Simulation summary

We ran PBEsol on HfO2: monoclinic HfO2 with 1 Ti and 2 H added, and 1 Hf removed, structure 8ffe97 and found that its relative energy (starting structure = 0) is -1.89 eV.
When Si: silicon with 1 As added and 3 Si removed, in charge state −1, structure 64e0c0 is calculated with r²SCAN, the relative energy (starting structure = 0) is -1.13 eV.
When ZrO2: monoclinic ZrO2 with 1 Cl, 1 Nb and 1 O added, and 1 Zr removed, structure a55414 is calculated with PBEsol, the relative energy (starting structure = 0) is 0.13 eV.
When SiO2: α-quartz with 1 B, 1 Na and 1 H added, and 1 O removed, in charge state +2, structure ed6fe6 is calculated with PBEsol, the relative energy (starting structure = 0) is 0.14 eV.
When GaN: the GaN(10−10) surface with 1 Ga and 4 H added, structure 94a576 is calculated with r²SCAN, the relative energy (starting structure = 0) is -2.58 eV.
When SiC: 4H-SiC with 2 C added, structure 3cbb56 is calculated with PBEsol, the relative energy (starting structure = 0) is -4.97 eV.
When MoTe2: monolayer MoTe2 with 3 Mo added, structure 15b1d6 is calculated with PBEsol, the relative energy (starting structure = 0) is 1.54 eV.
When single-layer InSe after addition of 3 O and 1 Se (structure 851793) is calculated with PBEsol, the relative energy (starting structure = 0) is -0.24 eV.
When TiN: the TiN(001) surface with 1 Cl and 2 O added, and 1 N removed, structure d2e683 is calculated with PBEsol, the relative energy (starting structure = 0) is 0.23 eV.
We ran r²SCAN on Al2O3: α-Al2O3 with 1 N added and 3 O removed, in charge state +1, structure ee518d and found that its relative energy (starting structure = 0) is -0.52 eV.
When InP: InP with 1 Mg, 1 P and 1 Zn added, and 2 In removed, in charge state −1, structure 915a52 is calculated with PBEsol, the relative energy (starting structure = 0) is -1.72 eV.
We ran r²SCAN on InAs: the InAs(110) surface with 1 O and 1 Si added, structure 1bb8fd and found that its relative energy (starting structure = 0) is -1.00 eV.